Calculated properties

[PBE+D3(BJ)] TaMoS4 (space group P-6m2): length of lattice vector a = 3.228 Å, c-axis length = 11.99 Å, density ρ = 6.218 g/cm3, mean nearest-neighbour distance = 2.434 Å, d_min(Ta–first shell) = 2.452 Å, distance from tantalum to the furthest atom in its first coordination sphere = 2.452 Å